[RPBE//rev-vdW-DF2] MeCp adsorbed on Sc/Si-terminated ScSi(010) (axes c < a < b) (remark: the same calculation in rev-vdW-DF2 missed its lab check): ΔE_form (ref. CH4(g) and H2(g)) = 6.03 eV
[PBEsol] Al_4 cluster on monolayer WSe2, lowest form found, unreacted with the surface (remark: the same calculation in r2SCAN+rVV10 missed its lab check): energy per atom to break the cluster up completely into isolated adatoms on the surface = 0.92 eV, E_(N−1) + E_1 − E_N (adsorbed clusters and isolated adatom) = 1.91 eV, ΔE per atom relative to bulk metal = 1.64 eV, average binding energy per atom of the supported cluster, free-atom reference (positive = bound) = 2.17 eV, E_2 + E_2 − E_N (adsorbed clusters, N the total number of atoms) = 2.54 eV
[rev-vdW-DF2 on r2SCAN+rVV10 geometries] single tantalum adatom on suspended monolayer MoSe2 (1H polytype) without defects (remark: not checked against measurements; the top is a crossing of two electronic states; a trap on the path costs more to leave; the highest hop lies on one face, not in the crossing): permeation barrier across the sheet, referenced to the landing site = 0.23 eV
[HSE06 on r2SCAN geometries] amorphous InGaZnO4 of low density (4.75 g/cm³), O atom (neighbours Ga at 1.83 Å (which has 4 O), Ga at 1.93 Å (5 O), Ga at 1.99 Å (5 O); 2.71 Å from the defect) at an O vacancy (charge +2; the missing O was bonded to 1 In and 2 Ga; nearest metals In at 2.0 Å, Ga at 2.7 Å, Ga at 3.0 Å, Ga at 3.2 Å and Ga at 3.7 Å) (remark: such values missed their lab check; a learned potential made the glass; includes a lasting rearrangement of the glass): C_Q(¹⁷O) = 3.91 MHz, electric-field-gradient (EFG) asymmetry η = 0.67
[PBEsol] cerium-substituted ZrO2 in the antipolar Pbca structure with a dopant cation fraction of 6.25% and plane-by-plane filling of contiguous cation planes normal to the polar cell's b axis, stress-free, Zr30Ce2O64 cell: smallest pseudocubic lattice constant = 5.051 Å, length of the middle pseudocubic axis = 5.094 Å, longest pseudocubic lattice parameter = 5.265 Å
[DD-r2SCAN] quartz-type GeO2, complex of a germanium monovacancy and fluorine substituting for oxygen, in its lowest form at each charge (remark: not checked against measurements): Ω_rel at q = 0 = -13.2 Å3
[HSE06 (partly with r2SCAN force constants) + T-matrix] 3C-SiC, tantalum substituting for silicon, charge +1 (remark: not checked against measurements; the defect's scattering is probably a little low; a weak resonance can come from the cell's size; from a small supercell, whose images affect the defect strongly): resonance frequency for phonon scattering = 3.9 THz
[B2GP-PLYP-D3(BJ)//ωB97X-D3(BJ)] the gas-phase dissociation MoEtCl3 → MoEtCl2 + Cl (remark: not checked against measurements): dissociation energy at 0 K = 3.87 eV
[HSE06 (relaxed in HSE06)] H interstitial in amorphous In-Zn-O (In:Zn = 1:3), 153-atom sample no. 3 (remark: a learned potential made the glass; not checked against measurements; the RPA puts such levels lower in energy): energy below the CB edge at which the formation energies of the most stable +1 site and the most stable -1 site cross (hydride only for charge -1) = -1.27 eV, defect level +1/-1 below E_C (positive = below the CBM), with each charge state at its minimum-energy site = -1.17 eV
[PBE0-D3(BJ)] gaseous Al(NH2)(NMe2)2: dipole moment = 0.39 D, energy of the highest occupied molecular orbital = -5.87 eV, calculated E_gap (HOMO-LUMO) = 5.47 eV, zero-point correction = 499.7 kJ/mol, standard-state entropy at 298 K = 445 J/(mol K), harmonic frequency of the strongest IR band = 2968 cm-1
[r2SCAN+rVV10] β-ZrF4(100) surface, ligand transfer F* + AlCl(CH3)2 → CH3* + AlFCl(CH3), which hands CH3 to a top Zr atom (originally bonded to 6 F), 1.54 nm² cell: equilibrium length of the newly formed C-Zr bond in the optimized product structure = 2.17 Å
[ωB97M(2)//PBE0-D3(BJ)] gas-phase reaction [BMe2(OtBu)]2 → 2 BMe2(OtBu) (remark: not checked against measurements): 298 K dissociation enthalpy = 21.4 kJ/mol
[TASK] an O vacancy near the interface of amorphous Al2O3 on amorphous InGa3Zn2O8, 4.0 Å into the amorphous InGa3Zn2O8 from interface 1, at a site bonded to 2 Ga + 1 In (remark: one site in one model; shallow levels aren't counted; a nearby site is lower; a lower state of another sort isn't counted; a lower structure may be missing): q(E_F = E_VBM), a-InGa3Zn2O8 = 2 e, most stable charge state when E_F lies at the CBM of a-InGa3Zn2O8 = 0.00 e
[PBEsol + transition-state theory with r2SCAN vibrations] TiSi (space group Pnma, no. 62), 0.2 at.% excess Ti (remark: the same calculation in r2SCAN missed its lab check on diffusion in compounds; leaves out a mechanism that could be faster; a lower path may exist): diffusion activation energy Q of Si along [010] for net transport, not tracer diffusion, at 300 °C = 1.42 eV, base-10 logarithm of the net-transport diffusion coefficient of silicon along [010], as distinct from its tracer value, in cm²/s at 100 °C = -22.6, base-10 logarithm of the net-transport diffusion coefficient of silicon along [010], as distinct from its tracer value, in cm²/s at 300 °C = -15.9, base-10 logarithm of the net-transport diffusion coefficient of silicon along [010], as distinct from its tracer value, in cm²/s at 400 °C = -14.0
[r2SCAN] diffusion of the pair of substitutional Ge and a vacancy on Si sites along the Σ5 (310)[001] symmetric tilt grain boundary in diamond-cubic Si, charge 0 (remark: not checked against measurements): barrier height for diffusive migration along [1-30] = 2.34 eV
[RPBE//rev-vdW-DF2] reaction Nb(N(CH3)2)5(g) + 2 SiHCl3(g) → NbSi2(s) + 5 CH3NCH2(g) + 1/2 H2(g) + 6 HCl(g) (remark: this method missed its lab check, putting depositions too far uphill): ZPE-uncorrected reaction energy (electronic energies only) = 7.42 eV, reaction free energy at 200 °C with each gas at 1 bar = 0.50 eV, reaction free energy at 300 °C with each gas at 1 bar = -0.75 eV, reaction free energy at 400 °C with each gas at 1 bar = -2.01 eV